First-principles data

According to r²SCAN+rVV10, a C atom (in C2H5F4W; bonded to 2 H, C and W) of the adsorbed product of the step O-WF5* + BEt3 → O-WEtF4* + BEt2F (earlier: WF6 binds at O-H and loses F as HF) on SiO2(101) (α-cristobalite, single SiOH: 4.9 nm⁻²) (coverage 0.61 per nm²) (remark: the product may have lower forms) has a shortest C–H bond length of 1.09 Å, a maximum C–H bond length of 1.10 Å, an internuclear distance of the carbon-carbon bond of 1.51 Å, a C–W bond length of 2.12 Å and a height h above the top non-H atom of the adsorbate-free slab of 2.0 Å.